vimsite (CaB$_{2}$O$_{2}$(OH)$_{4}$) by r2SCAN -> isochoric specific heat at 298 K 0.979 J/(g K)
Al$_{2}$V$_{2}$O$_{7}$ [#15] by r2SCAN+U -> isochoric specific heat at 298 K 0.707 J/(g K)
Sr5Ca3Te8 [R-3m] by r2SCAN+rVV10 -> isochoric specific heat at 298 K 0.246 J/(g K)
olivine-type NaSmGeO$_{4}$ by r2SCAN -> isochoric specific heat at 298 K 0.441 J/(g K)
Cs$_{2}$Li$_{14}$Pb$_{3}$O$_{14}$ [#71] by r2SCAN -> isochoric specific heat at 298 K 0.522 J/(g K)
CsGa$_{3}$ [#119] by r2SCAN -> isochoric specific heat at 298 K 0.282 J/(g K)
BaSm$_{2}$NiO$_{5}$ [#71] by r2SCAN+U -> isochoric specific heat at 298 K 0.329 J/(g K)
ScSbSe$_{3}$ [#11] by r2SCAN+rVV10 -> isochoric specific heat at 298 K 0.296 J/(g K)
BaMgP2O7 [P21/c] by r2SCAN -> isochoric specific heat at 298 K 0.541 J/(g K)
Ba$_{2}$SiTe$_{4}$ [#11] by r2SCAN+rVV10 -> isochoric specific heat at 298 K 0.206 J/(g K)
NH$_{4}$I [#129] by r2SCAN+rVV10 -> isochoric specific heat at 298 K 0.485 J/(g K)
LiYS2 [R-3m] by r2SCAN -> isochoric specific heat at 298 K 0.574 J/(g K)
FrNiCoF$_{6}$ [#74] by r2SCAN+U -> isochoric specific heat at 298 K 0.425 J/(g K)
La$_{2}$Te$_{2}$S [#36] by r2SCAN+rVV10 -> isochoric specific heat at 298 K 0.213 J/(g K)
TlF [#57] by r2SCAN+rVV10 -> isochoric specific heat at 298 K 0.215 J/(g K)
IrP2O7 [P-1] by r2SCAN -> isochoric specific heat at 298 K 0.423 J/(g K)
YScO$_{2}$S [#99] by r2SCAN -> isochoric specific heat at 298 K 0.511 J/(g K)
CsHS2O7 [P-1] by r2SCAN -> isochoric specific heat at 298 K 0.542 J/(g K)
Al$_{2}$S$_{3}$ [#167] by r2SCAN -> isochoric specific heat at 298 K 0.709 J/(g K)
Ca$_{6}$Co(CN$_{2}$)$_{2}$N$_{3}$ [#18] by r2SCAN -> isochoric specific heat at 298 K 0.721 J/(g K)
LaPN$_{2}$ [#15] by r2SCAN -> isochoric specific heat at 298 K 0.388 J/(g K)
Bi$_{2}$CuF$_{12}$ [#2] by r2SCAN+rVV10 -> isochoric specific heat at 298 K 0.445 J/(g K)
KAu(NO$_{3}$)$_{4}$ [#14] by r2SCAN -> isochoric specific heat at 298 K 0.582 J/(g K)
Rb2PdI2Br4 [No. 139] by r2SCAN+rVV10 -> isochoric specific heat at 298 K 0.258 J/(g K)